According to GGA-PBE, AlGa4Sb3As2 [Imm2, no. 44] has a formation energy of -0.2 eV/atom.
According to HSE06, a two-dimensional (2D) nanosheet of 3R-MoSSe [R3m, no. 160] (1-layer-thick film) (remark: doubtful) has an ionization energy of 5.7 eV.
According to r²SCAN, a neutral strontium vacancy in B1 strontium selenide (32-atom supercell) has a mean outward shift of the defect site's first shell of neighbours of 0.084 Å and a largest shift of a host atom of 0.084 Å.
At the PBEsol+D3(BJ) level, a two-dimensional (2D) nanosheet of GaIn2S4 [P3m1, no. 156] (2-layer) (remark: doubtful) shows a work function of 4.2 eV.